First-principles data

Crystal	Symmetry	System	Functional	Remark	Result
thermal ALD of Ru on Ru(0001) using Ru(TMM)(p-cymene) followed by CH3CH(CH3)OH	-	doses: 10 Pa for 2 s then 100 Pa for 10 s, with 5 s purges, cymene: p-cymene, tmm: trimethylenemethane	a mean-field microkinetic model on RPBE//rev-vdW-DF2 (worse than guessing on published processes)	this model missed its lab check; the model has no sink for the precursor's carbon, so any that stays limits growth; no growth of Ru; that may be false, as this functional puts deposition too far uphill	net Ru deposition per ALD cycle at 100 °C 0.00 atoms/nm²; net Ru deposition per ALD cycle at 200 °C 0.00 atoms/nm²; net Ru deposition per ALD cycle at 300 °C 0.00 atoms/nm²; net Ru deposition per ALD cycle at 400 °C 0.00 atoms/nm²
monoclinic IGZO (InGaZnO4)	P2/m, #10	Ga self-interstitial, cation-ordered cell, M = 1 μB at charge +2, M = 0 μB at charge +1, metastable structure in charge state +1	r2SCAN meta-GGA	one charge is never the lowest (negative U); the same atoms are lower as another defect; this method missed its lab check	(2+/1+) CTL above the VBM 1.75 eV; (2+/1+) CTL below the CBM 0.04 eV
tetragonal Ca2Pd3Sb4	I4/mmm, #139	geometry optimized at the r²SCAN level	r2SCAN + spin-orbit coupling	-	average Fermi velocity 5.78 ×10⁵ m/s
HF-assisted hydrolysis of the Ge–Ge bond in the germanium cluster model Ge(GeH3)(OH)2-GeH3 in aqueous solution	-	microsolvated by 3 extra waters, 1 mol/L etchant, direct reaction without forming an adduct, not the most favorable path found	r2SCAN-D4/SMD//B3LYP-D4	this method missed its lab check; ωB97M-V's barriers for Ge and SiGe are far above those from measured etch rates	Gibbs free energy barrier at 25 °C (largest rise from the reactants or any preceding minimum) 136.1 kJ/mol
gaseous MoCpBr⁺	-	quartet, cation of: bromo(cyclopentadienyl)molybdenum	ωB97X-D3(BJ)	-	Hirshfeld charge on Mo 0.72 e; charge on the Cp moiety from Hirshfeld population analysis 0.35 e; Hirshfeld charge on Br -0.07 e; integrated spin density on the Mo atom (Hirshfeld partitioning) 2.74; Hirshfeld spin on Cp 0.21; integrated spin density on the Br atom (Hirshfeld partitioning) 0.04
orthorhombic Ge3Rh5	Pbam, #55	at the r2SCAN equilibrium geometry, lattice constants ordered c < a < b	HSE06 + Boltzmann transport with a constant mean free path	the same calculation in r2SCAN missed its lab check; a component's sign depends on the scattering that is assumed	ordinary RH at 295 K (H ∥ a, low-field limit, negative if electron-like) 0.639 ×10⁻¹⁰ m³/C; normal Hall coefficient at 295 K (low field along b, negative for n-type conduction) 1.70 ×10⁻¹⁰ m³/C; ordinary weak-field Hall coefficient at 295 K with the field along the c axis (negative for electron-like carriers) -0.153 ×10⁻¹⁰ m³/C; direction-averaged ordinary low-field Hall coefficient RH at 295 K (negative for electrons) 0.729 ×10⁻¹⁰ m³/C
cubic iridium (Ir)	Fm-3m, #225	freestanding (111) thin film (t = 1.11 nm), slab of 5 atomic layers, ordered H adlayer (7.8 atoms/nm²) on the top surface	PBEsol on rescaled r2SCAN geometries	not checked against measurements	hydrogen adsorption energy ΔE_ads per adatom (referenced to ½ H2, negative if favorable, without zero-point correction) -0.63 eV
aqueous cleavage of the Si-O bond of Si(OH)3-OAl(OH)3⁻ (a cluster model of a silicate of Al) by HF2⁻	-	plus 3 explicit H2O, etchant conc. 1 M, proceeding associatively	PBE0-D3(BJ)/SMD//B3LYP-D4	this method missed its lab check; the change with temperature is unreliable; continuum solvation is poor at so high a charge; the metal has fewer neighbors than in many solids, so may react far more easily than its film; the metal may hold too few waters; forms with a further bridge, which can be much lower, were left out	common logarithm of the transition-state theory (TST) rate per bond per second in 1 molar etchant at 80 °C 2.2